formula	symmetry	system	method	remark	specific surface energy [J m⁻²]
SrPS$_4$(001) surface	P-1	t$_{film}$ = 14.9 Å	DFT (PBEsol)	-	0.22
NiAg$_2$Cu$_4$(100) surface	I4mm	t$_{film}$ = 6.9 Å	DFT (PBEsol)	doubtful: the cells may differ in a second way, such as a distortion that only some of them made, so their differences needn't come from the stated change	1.71
β-SbO$_2$(001) surface	C2/c	t$_{film}$ = 9.1 Å	PET-OMat-S (machine-learned potential)	-	1.03
Mg$_5$Rh$_6$Te(010) surface	Cmmm	t$_{film}$ = 6.6 Å	DFT (r2SCAN)	-	1.75
K$_3$VO$_4$(100) surface	I-42m	t$_{film}$ = 5.6 Å	BLYP	doubtful: it includes the strain energy of another functional's geometry	0.34
SrPt$_4$Ga$_2$(001) surface	P4$_2$/mnm	t$_{film}$ = 6.0 Å	DFT (PBEsol)	-	1.62
Sr$_5$Se$_4$Te(100) surface	I4/m	t$_{film}$ = 5.0 Å	DFT (r2SCAN)	-	0.54
MnCo$_3$Ga$_4$(110) surface	P4/mmm	t$_{film}$ = 5.9 Å	PET-OMat-S (machine-learned potential)	-	1.39
Nb3V	Fm-3m	(110) surface, 4.5 Å film	PET-MAD-S 1.6 (machine-learned potential)	-	2.33
Hf$_4$MoPd(110) surface	P4/mmm	t$_{film}$ = 4.7 Å	optB88-vdW	doubtful: it includes the strain energy of another functional's geometry	1.91
Pb$_4$SnSSe$_4$(100) surface	C2/m	t$_{film}$ = 12.3 Å	PET-OMAD-S (machine-learned potential)	-	0.43
Y3Ni2AuIn3	P-62m	(10-10) surface, 19.5 Å film	DFT (PBEsol)	-	1.47
TiTa$_2$Ru$_4$Al(110) surface	P4/mmm	t$_{film}$ = 6.6 Å	PET-MAD-S 1.6 (machine-learned potential)	-	2.63
Ca$_3$Mg$_2$Al(110) surface	P4/mmm	t$_{film}$ = 5.4 Å	hybrid DFT (HSE06)	doubtful: it includes the strain energy of another functional's geometry	0.64
InNbO4	C2/m	(001) surface, 13.3 Å film	DFT (PBEsol)	-	0.92
Ti6VRh5	Cmmm	(010) surface, 19.3 Å film	DFT (r2SCAN)	-	1.95
BaCaCu$_2$Si$_2$(11-20) surface	P-3m1	t$_{film}$ = 6.1 Å	AM05	-	1.13
RhPt$_2$Ga$_2$(11-20) surface	P-3m1	t$_{film}$ = 8.2 Å	DFT (PBEsol)	-	1.71
KMnSbI$_6$(11-20) surface	P312	t$_{film}$ = 11.3 Å	MACE-MPA-0 (machine-learned potential)	-	0.08
KHfO3	C2/c	(010) surface, 11.4 Å film	DFT (r2SCAN)	-	1.41
La6CN2	P-1	(110) surface, 9.2 Å film	MACE-MPA-0 (machine-learned potential)	doubtful	0.63
SrPuO$_4$(11-20) surface	R-3m	t$_{film}$ = 5.8 Å	DFT (PBEsol)	-	0.79
Ti$_2$MoGe$_6$(001) surface	C222	t$_{film}$ = 6.7 Å	DFT (PBEsol)	-	1.72
Co$_4$PdNi(11-20) surface	P3m1	t$_{film}$ = 6.3 Å	DFT (PBEsol)	-	2.51
UCo(110) surface	I2$_1$3	t$_{film}$ = 8.8 Å	PBEsol+SOC	doubtful	2.23
TiAg2Al	P4/mmm	(110) surface, 4.2 Å film	MACE-MPA-0 (machine-learned potential)	-	1.10
Sc$_2$HfIr$_3$(101) surface	P4/mmm	t$_{film}$ = 11.9 Å	DFT (PBEsol)	-	2.38
La$_2$Zn$_6$Ge$_3$(10-10) surface	P-62m	t$_{film}$ = 19.7 Å	DFT (LDA)	doubtful: it includes the strain energy of another functional's geometry	1.20
Y$_2$PdGa$_2$(010) surface	C2/m	t$_{film}$ = 6.4 Å	DFT (r2SCAN)	-	1.48
VRhNiZn(110) surface	P4mm	t$_{film}$ = 7.7 Å	hybrid DFT (HSE06)	doubtful: it includes the strain energy of another functional's geometry	1.95
Bi$_3$AsS$_3$(010) surface	P2$_1$/m	t$_{film}$ = 10.3 Å	r²SCAN+D3(BJ)	-	0.63
LaAl3O6	C2/c	(001) surface, 8.2 Å film	HISS	doubtful: it includes the strain energy of another functional's geometry	1.76